DFT results

| crystal | case | functional | remark | result |
|---|---|---|---|---|
| (101) face of α-cristobalite (SiO2) bearing 4.9 single silanols (≡Si–OH) per square nanometre | reaction O-H* + Ge(OMe)4 → O-Ge(OMe)3* + MeOH (first ligand exchange), 1.63 nm² cell | HSE06-D3(BJ)//r²SCAN+rVV10 with a ωB97M-V cluster correction | r2SCAN+rVV10 missed its lab check on barriers | activation barrier (from the adsorbed state) 0.96 eV; transition-state energy (relative to the separated reactants) -0.24 eV; reverse barrier (from the adsorbed products) 1.17 eV |
| otherwise uncovered germanium (001) surface with 2×1 periodicity | reaction CH2* → CH* + H* (decomposition of an adsorbed fragment; the group's H moves to a surface Ge atom that is two bonds from its site) bridging the two atoms of one dimer (Ge and Ge), 2.56 nm² cell | RPBE//r²SCAN+rVV10 | r2SCAN+rVV10 missed its lab check on barriers; other bonds change too; the surface rearranged as it relaxed | activation barrier (from the start of the path) 2.49 eV; reverse barrier 0.74 eV |
| β-Si3N4(0001) surface with 6.0 NH2/nm² and 6.0 NH/nm² | reaction Al-N-H* + Ti(NMe2)4 → Al-N-Ti(NMe2)3* + HNMe2 (next cycle's ligand exchange; following N-H* + AlMe3 → N-AlMe2* + CH4 and then N-AlMe2* + NH3 → N-AlMe(NH2)* + CH4 and then N-AlMe(NH2)* + NH3 → N-Al(NH2)2* + CH4; the grafted Al is bonded to one N and two NH2 of the surface), 1.50 nm² cell | HSE06-D3(BJ)//r²SCAN+rVV10 | r2SCAN+rVV10 missed its lab check on barriers | activation barrier (from the adsorbed state) 0.68 eV; transition-state energy (relative to the separated reactants) -0.18 eV; reverse barrier (from the adsorbed products) 0.69 eV; overall barrier (largest rise from any state to a later one, desorption included) 0.68 eV |
| Si(110), with one H on each top Si atom | etch step (*Si)(*SiH)2Si• + CF4(g) → (*Si)(*SiH)2SiF + CF3(g) (the dangling bond taking F from CF4), 1.25 nm² cell | HSE06-D3(BJ)//r²SCAN+rVV10 | this method missed its lab check on barriers; semilocal DFT tends to lower or remove radicals' barriers | activation barrier (from the adsorbed state) 1.57 eV; transition-state energy (relative to the separated reactants) 1.45 eV; reverse barrier (from the adsorbed products) 1.72 eV; overall barrier (largest rise from any state to a later one, desorption included) 1.57 eV |